Simulation summary

Q: What does PBEsol+DMFT give for PdF2-type NiF2 (Pa-3)?
A: The largest lasting moment of a d shell in the paramagnet is 1.935 μB and the largest instantaneous moment of a d shell is 1.952 μB.

Q: What does PBEsol give for cubic perovskite VBaO3?
A: The volume is 12.0 Å³/atom.